[HSE06 ΔSCF on r2SCAN geometries] m-zirconium oxide, complex formed by a native oxygen interstitial and germanium substituting for zirconium, charge -2, on the O site with 3 Zr at 2.05 to 2.16 Å, atom: Ge with 4 O at 1.80 to 1.84 Å, part of the defect (remark: such values missed their lab check): Ge 2p core-level binding energy shift relative to substitutional Ge on the Zr site in charge state 0 = -0.01 eV
[LC-ωPBE-D3(BJ)/SMD//B3LYP-D4] the aqueous cleavage of the Si-O bond of SiH(OSiH3)2-OSiH3 (a cluster model of hydrogen silsesquioxane) by water, 3 further explicit waters, in pure water, associative path (remark: this method missed its lab check): relative Gibbs energy of the pre-reactive complex (25 °C, separated reactants as zero) = 28.5 kJ mol⁻¹, G_rel of the 1st TS (forming Si–O bond, 25 °C, zero at separated reactants) = 61.7 kJ mol⁻¹, relative free energy ΔG of the adduct IM1 at 25 °C (separated reactants taken as zero) = 59.8 kJ mol⁻¹, relative free energy at 25 °C of the adduct formed as the second intermediate, with the sum of the isolated reactants set to zero = 85.5 kJ mol⁻¹, ΔG of the product complex vs. separated reactants (25 °C) = 31.2 kJ mol⁻¹